Mg4NiO5 [#15] by r2SCAN meta-GGA → ρ 4.14 g cm⁻³, energy above the lowest-energy combination of other phases 85 meV per atom, cohesion energy 5.11 eV per atom
Ta2MoBSb [#63] by r²SCAN+rVV10 → calculated bandgap 0.00 eV
Y3ScS6 [#206] by r2SCAN meta-GGA → r2SCAN high-frequency relative permittivity 5.77
Ti2TaN3 [#164] by r2SCAN meta-GGA → bulk modulus B0 310 GPa
Ta3CrC4 [Pm-3m] by DFT (PBEsol) → ρ 12.69 g cm⁻³, energy above the lowest-energy combination of other phases 106 meV per atom, DOS at EF 0.29 per eV per atom
D019 Co3Pt [#194] by r2SCAN meta-GGA → mean atomic volume 12.0 Å^3/atom
Na3CuSe2 [R-3c] by r2SCAN meta-GGA → formation energy per atom -0.98 eV per atom
Sc5ZrN6 [#12] by r2SCAN meta-GGA → formation energy per atom -2.18 eV per atom
CuZr4Se4S4 [F-43m] by r2SCAN meta-GGA → mean atomic volume 24.0 Å^3/atom
AgPaO3 [#167] by r2SCAN meta-GGA → mean atomic volume 14.8 Å^3/atom
GeSiO4 [P21] by HSE06 hybrid DFT → calculated bandgap 6.23 eV
Na5TaWSe8 [#81] by HSE06 hybrid DFT → calculated Eg^dir 1.81 eV
BaIr2P4(3 2 1) surface [#139] by r2SCAN meta-GGA → surface formation energy 0.71 J/m^2
AlCrSbO6 [#102] by r²SCAN+U → shear elastic modulus 111 GPa, Young's modulus (Y) 288 GPa
Co5Ir [P-3m1] by r2SCAN meta-GGA → mean atomic volume 11.7 Å^3/atom
BaSrCa4Ru8Si8 [P4/mmm] by r2SCAN meta-GGA → elongation ratio of the Wulff shape 1, equilibrium crystal shape (ECS) flatness 3.42, fraction of the Wulff shape covered by the predominant {hkl} family 63 %, average surface energy of the equilibrium crystal shape 0.90 J/m^2, nanoparticle formation energy (size 5 nm) -0.525 eV per atom, sphericity Ψ of the equilibrium particle shape 0.72